Simulation summary

compound, case, functional, shortest Mn-Mn distance within the cluster [Å], shortest distance to a surface F atom [Å], net Bader charge on the cluster [e], net Hirshfeld spin moment on the cluster [μB], adhesion energy against the free cluster frozen in this shape (positive if bound) [eV]
Mn_3 on α-cristobalite SiO2(101) with 4.9 F/nm², lowest-energy 3D or upright configuration, r2SCAN+rVV10, 2.54, 2.02, 1.24, 4.7, 1.21